crystal, space group, functional, polycrystalline shear modulus in the Voigt-Reuss-Hill approximation [GPa], VRH Young's modulus [GPa]
Ta3NbC4, Pmm2, PET-OMat-S (machine-learned potential), 114.0, 300.1